DFT results

[r²SCAN+rVV10] Sr3BiP (P21/c, no. 14): net spin moment = 0.00 Bohr magnetons per atom
[HSE] Bi3SbTe6 (R3m, no. 160): net spin moment = 0.00 Bohr magnetons per atom
[r²SCAN] Ga2TiO5 (Cmcm, no. 63): net spin moment = 0.00 Bohr magnetons per atom
[r²SCAN] NdNi4Ga6 (P-6m2, no. 187) (remark: 4f moments left out): net spin moment = 0.00 Bohr magnetons per atom
[r²SCAN+rVV10] Ba2YInTe5 (Cmc21, no. 36): net spin moment = 0.00 Bohr magnetons per atom
[r²SCAN+rVV10] In15TcSe16S8 (P1, no. 1) (remark: the magnetic order is undecided): net spin moment = 0.10 Bohr magnetons per atom
[r²SCAN] Cu4Ag (P4/nmm, no. 129): net spin moment = 0.00 Bohr magnetons per atom
[HSE06+D3] chalcopyrite CuBSe2 (I-42d, no. 122): net spin moment = 0.00 Bohr magnetons per atom